(110) AlNiP surface (F4̄3m, no. 216), 15.4 Å film by MACE-MPA-0 (machine-learned potential) => surface energy γ 0.94 J/m^2
(110) zircon-type AsO₄Sc surface (I4₁/amd, no. 141), 7.1 Å film by MACE-MPA-0 (machine-learned potential) => surface energy γ 0.75 J/m^2
full-Heusler Co₂GaMn by PBEsol+DMFT => highest long-lived on-site d-electron moment in the paramagnetic (PM) phase 3.296 μ_B, max. d-shell μ_inst 3.507 μ_B
ordered Sn₀.₅Ge₀.₅Te₁.₅S₀.₅ (P1, no. 1) by PBEsol => average volume per atom 31.6 Å³/atom
half-Heusler BiPtYb, substitutional Al impurity at the Pt site (Al_Pt), 1 in 16 by PBEsol (remark: doubtful) => substitution energy E_sub 1.35 eV
Ru4Rh5 (I4/mmm), (110) surface, 11.3 Å film by r2SCAN+rVV10 => vacuum work function 5.24 eV
BiKSeTe (R3m, no. 160) by PBEsol => electron effective mass m* 0.15 m_e
Sc3Zr (P-6m2), Na substituting for Zr, 1 in 9 by HSE06 => mean density of states in a window of roughly ±0.4 eV centred on E_F 1.209 states/eV per atom
InMgZn, thin (112̄0)-oriented layer, about 9 Å thick by HSE06 => vacuum work function 4.10 eV
BiNa₃Sb₂Sr₃, thin (101̄0)-oriented layer, about 14 Å thick (on the ordered crystal's own axes), with Ba for the outermost Sr by vdW-DF3-opt1 => ionization potential (IP) 2.68 eV
(110) In₃Se₄ surface (C2/m, no. 12), 11.4 Å film by HSE06 (remark: doubtful: it includes the strain energy of another functional's geometry) => surface energy γ 0.17 J/m^2
Pd₂Si₂Y, thin (100)-oriented layer, about 8 Å thick, with Ni for the outermost Pd by PBEsol => vacuum work function 4.18 eV
Ag₁₅InSn₄ (P4/mmm, no. 123), neutral interstitial In (Inᵢ), 40-atom cell, from the pure elements by PBEsol (remark: doubtful: the cell, or its vacuum, may be too small for this result) => formation enthalpy 2.47 eV
(110) In₂NiSc₂Sn₄ surface (Cmmm, no. 65), 12.4 Å film by PBEsol => vacuum work function 4.07 eV
AgF₆Re (R3̄, no. 148), substitutional Tc impurity at the Re site (Tc_Re), 1 in 4 by HSE06 => mean density of states in a window of roughly ±0.4 eV centred on E_F 0.225 states/eV per atom, spin polarization ratio near the Fermi energy 99.52 %, net μ_spin per cell 8 μ_B, largest local spin magnetic moment μ_spin 1.893 μ_B
LaCoSb2 (P4/nmm), neutral La-on-Co antisite, 32-atom cell, from the pure elements by r2SCAN => formation enthalpy 1.78 eV
Rh₂Ta (Cmcm, no. 63) by PBEsol+DMFT => highest long-lived on-site d-electron moment in the paramagnetic (PM) phase 0.055 μ_B, max. d-shell μ_inst 1.256 μ_B, mass enhancement factor 1.077
(110) EuHg surface (Pm3̄m, no. 221), 5.4 Å film by r2SCAN => vacuum work function 2.88 eV
ordered Hf₁.₅Zr₀.₅Pd (P4mm, no. 99), neutral Zr-on-Hf antisite defect (Zr_Hf) (next to 9 Hf and 5 Pd), 24-atom cell, from the pure elements by PBEsol => formation enthalpy 0.03 eV
ordered In₀.₂₅Ga₀.₇₅Sb (Pm, no. 6), substitutional Ge impurity at the Ga site (Ge_Ga) (site 2 of 3), 1 in 12 by LDA (remark: doubtful: it includes the strain energy of another functional's geometry) => substitution energy E_sub 0.95 eV
BaO₃PtSr (C2/m, no. 12), substitutional P impurity at the O site (P_O) (site 2 of 3), 1 in 18 by r2SCAN => lattice parameter a 13.83 angstrom, b 4.019 angstrom, c-axis lattice parameter 7.692 angstrom, average distance from the dopant site to its nearest neighbor 2.220 angstrom, per-atom volume change ΔV/V_0 3.688 %
ordered Sn₀.₅Si₂.₅N₄ (F4̄3m, no. 216) by HSE06 => crystallographic density D_x 4.911 g/cm3, mean nearest-neighbour (NN) spacing 1.847 angstrom, lattice parameter a 7.948 angstrom, average distance between Si and its 4 nearest neighbours 1.862 angstrom, average distance between Sn and its 4 nearest neighbours 1.956 angstrom
Mo₄TaW₅ (P4/mmm, no. 123), neutral W vacancy (V_W) (site 2 of 3), 40-atom cell by PBEsol => mean density of states in a window of roughly ±0.4 eV centred on E_F 0.572 states/eV per atom
(110) L-FMg₂N surface, 8.9 Å film by r2SCAN+D3(BJ) (remark: doubtful: it includes the strain energy of another functional's geometry) => surface energy γ 2.52 J/m^2